Pb2HgO2BrCl in Cm
functional: r2SCAN shifted to the HSE06 gap
photon energy at which the direct absorption coefficient reaches 1 μm⁻¹: 3.58 eV
calculated optical absorption onset relative to Eg: 0.33 eV
photon energy at which the direct absorption coefficient reaches 10 μm⁻¹: 4.05 eV
absorption coefficient at 589 nm from direct transitions: 0.00 per μm
ideal PCE at 0.5 μm absorber thickness (direct transitions only): 0.9 %

triclinic ZnS2O6·6H2O in P-1, no. 2
functional: r2SCAN+rVV10 shifted to the HSE06 gap
photon energy at which the direct absorption coefficient reaches 1 μm⁻¹: 7.36 eV
calculated optical absorption onset relative to Eg: 0.17 eV
photon energy at which the direct absorption coefficient reaches 10 μm⁻¹: 7.50 eV
absorption coefficient at 589 nm from direct transitions: 0.00 per μm
ideal PCE at 0.5 μm absorber thickness (direct transitions only): 0.0 %

rhombohedral F6PTl in R-3, no. 148
functional: r2SCAN shifted to the HSE06 gap + SOC
photon energy at which the direct absorption coefficient reaches 1 μm⁻¹: 7.05 eV
calculated optical absorption onset relative to Eg: 0.06 eV
photon energy at which the direct absorption coefficient reaches 10 μm⁻¹: 7.08 eV
absorption coefficient at 589 nm from direct transitions: 0.00 per μm
ideal PCE at 0.5 μm absorber thickness (direct transitions only): 0.0 %

rhombohedral Br8In3K3Pb in R-3m, no. 166
functional: r2SCAN+rVV10 shifted to the HSE06 gap
photon energy at which the direct absorption coefficient reaches 1 μm⁻¹: 3.69 eV
calculated optical absorption onset relative to Eg: 0.36 eV
photon energy at which the direct absorption coefficient reaches 10 μm⁻¹: 4.15 eV
absorption coefficient at 589 nm from direct transitions: 0.00 per μm
ideal PCE at 0.5 μm absorber thickness (direct transitions only): 0.8 %

tetragonal Lu2MnO2Se2 in P-4m2, no. 115
functional: r2SCAN shifted to the HSE06 gap
photon energy at which the direct absorption coefficient reaches 1 μm⁻¹: 3.29 eV
calculated optical absorption onset relative to Eg: 0.50 eV
photon energy at which the direct absorption coefficient reaches 10 μm⁻¹: 3.40 eV
absorption coefficient at 589 nm from direct transitions: 0.00 per μm
ideal PCE at 0.5 μm absorber thickness (direct transitions only): 2.0 %

Tl3BiCl6 in P42/m
functional: r2SCAN shifted to the HSE06 gap + SOC
photon energy at which the direct absorption coefficient reaches 1 μm⁻¹: 2.94 eV
calculated optical absorption onset relative to Eg: 0.10 eV
photon energy at which the direct absorption coefficient reaches 10 μm⁻¹: 3.30 eV
absorption coefficient at 589 nm from direct transitions: 0.00 per μm
ideal PCE at 0.5 μm absorber thickness (direct transitions only): 5.0 %

Ba3GeO5 in R3m
functional: r2SCAN shifted to the HSE06 gap
photon energy at which the direct absorption coefficient reaches 1 μm⁻¹: 4.38 eV
calculated optical absorption onset relative to Eg: 0.28 eV
photon energy at which the direct absorption coefficient reaches 10 μm⁻¹: 5.77 eV
absorption coefficient at 589 nm from direct transitions: 0.00 per μm
ideal PCE at 0.5 μm absorber thickness (direct transitions only): 0.0 %

monoclinic O8SrTiV2 in C2/m, no. 12
functional: r2SCAN shifted to the HSE06 gap
photon energy at which the direct absorption coefficient reaches 1 μm⁻¹: 4.04 eV
calculated optical absorption onset relative to Eg: 0.22 eV
photon energy at which the direct absorption coefficient reaches 10 μm⁻¹: 4.55 eV
absorption coefficient at 589 nm from direct transitions: 0.00 per μm
ideal PCE at 0.5 μm absorber thickness (direct transitions only): 0.0 %

tetragonal Ca2KO10Ta3 in P4/mmm, no. 123
functional: r2SCAN shifted to the HSE06 gap
photon energy at which the direct absorption coefficient reaches 1 μm⁻¹: 4.88 eV
calculated optical absorption onset relative to Eg: 1.18 eV
photon energy at which the direct absorption coefficient reaches 10 μm⁻¹: 5.76 eV
absorption coefficient at 589 nm from direct transitions: 0.00 per μm
ideal PCE at 0.5 μm absorber thickness (direct transitions only): 0.0 %

monoclinic C10H8N2O4 in P2_1, no. 4
functional: r2SCAN+rVV10 shifted to the HSE06 gap
photon energy at which the direct absorption coefficient reaches 1 μm⁻¹: 3.69 eV
calculated optical absorption onset relative to Eg: 0.03 eV
photon energy at which the direct absorption coefficient reaches 10 μm⁻¹: 3.82 eV
absorption coefficient at 589 nm from direct transitions: 0.00 per μm
ideal PCE at 0.5 μm absorber thickness (direct transitions only): 0.6 %

monoclinic LaO4Y in Cm, no. 8
functional: r2SCAN shifted to the HSE06 gap
photon energy at which the direct absorption coefficient reaches 1 μm⁻¹: 5.62 eV
calculated optical absorption onset relative to Eg: 0.10 eV
photon energy at which the direct absorption coefficient reaches 10 μm⁻¹: 5.88 eV
absorption coefficient at 589 nm from direct transitions: 0.00 per μm
ideal PCE at 0.5 μm absorber thickness (direct transitions only): 0.0 %

orthorhombic B2MoO12Pb6 in Cmcm, no. 63
functional: r2SCAN+rVV10 shifted to the HSE06 gap
photon energy at which the direct absorption coefficient reaches 1 μm⁻¹: 3.56 eV
calculated optical absorption onset relative to Eg: 0.56 eV
photon energy at which the direct absorption coefficient reaches 10 μm⁻¹: 3.97 eV
absorption coefficient at 589 nm from direct transitions: 0.00 per μm
ideal PCE at 0.5 μm absorber thickness (direct transitions only): 0.9 %